Calculated properties

Calculations on a free-standing 2D crystal of BrLi with DFT (PBEsol) (remark: doubtful) yield an average nearest-neighbor distance at the 7-coordinate Li site of 2.844 Å.